- benzene adsorbed on bare Si(100), with buckled dimers (p(2×2)), intact molecule, surface coverage 0.85 nm^-2: r2SCAN+rVV10 change in vacuum level on adsorption -0.72 eV